Calculated properties

Within PBE0-D3(BJ), the gas-phase reaction TaBr → Ta + Br (remark: spin-orbit coupling is treated only roughly; a ground state's spin is unsure) is found to have a Ta-Br bond distance to the departing ligand in the reactant complex of 2.397 Å, an overall Wiberg-Mayer bond order between the leaving ligand and the rest of the complex of 1.21, a relaxed bond stiffness (inverse compliance) of the bond being cleaved of 227 N/m, an atoms-in-molecules (AIM) charge on the leaving ligand in the reactant of -0.55 e and an electronic bond dissociation energy without fragment relaxation of 371 kJ/mol.
Within PBE0-D3(BJ), the gas-phase reaction TaF4Br → TaF4 + Br is found to have a Ta-Br bond distance to the departing ligand in the reactant complex of 2.411 Å, an overall Wiberg-Mayer bond order between the leaving ligand and the rest of the complex of 1.11, a relaxed bond stiffness (inverse compliance) of the bond being cleaved of 230 N/m, an atoms-in-molecules (AIM) charge on the leaving ligand in the reactant of -0.47 e and an electronic bond dissociation energy without fragment relaxation of 421 kJ/mol.